## KRhHF6 (space group P1)
HSE06 results
calculated VBM–CBM gap: 2.4 eV

## Rb3NaMnCl6 (space group R-3m)
r2SCAN+U+rVV10 results
hull distance: 61 meV/atom
theoretical density: 2.67 g/cm³

## LaAg2Sn2 (space group I4/mmm)
r2SCAN results
theoretical density: 7.97 g/cm³

## BeGa2S4 (space group I-4)
r2SCAN results
electron density-of-states effective mass: 0.55 m0
effective density of states in the conduction band at 300 K: 1e+19 cm^-3
spacing of the two lowest CBs: 0.12 eV
effective hole mass: 0.85 m0
DOS effective mass m*_DOS (holes): 2.7 m0
VB effective density of states at 300 K: 1.1e+20 cm^-3

## MgAgAu14 (space group P4/mmm)
r2SCAN results
E_form: -0.1 eV atom⁻¹

## Mg (space group R-3m)
r2SCAN results
electronic density of states at the Fermi level N(EF): 0.35 per eV per atom

## alpha-Na3AlH6
r2SCAN + SOC results
magnitude of the valence-band spin splitting: 0.00 meV
valence-band spin-splitting constant: 0.00 eV Å
conduction-band spin splitting: 0.00 meV
spin-splitting coefficient αCB: 0.00 eV Å

## MnC4N6 (space group P42/mnm)
r2SCAN results
m*h,∥c: 2.8 m0